r2SCAN with semicore states gives an O atom (bonded to 2 Ga and 1 Zn at 1.84 to 2.02 Å) in amorphous InGaZnO4 (cooled at 270 K/ps) (defect-free, quenched sample 5) (remark: such values missed their lab check; a learned potential made the glass) a quadrupole coupling C_Q of ¹⁷O of 2.98 MHz.